DFT-PBEsol gives 4H-carborundum (relaxed from P63mc) a ΔE relative to P3m1 of -0.43 meV atom⁻¹.